We ran PBEsol on the Ti2Ru(010) surface (#63) (slab thickness = 19.8 Å) and found that its workfunction is 4.5 eV. When a neutral vacancy on the Mg sublattice in Mg2InN (#166) (28-atom cell, μi = μi(pure element)) is calculated with SevenNet-0 (machine-learned potential), the energy of formation is 2.5 eV.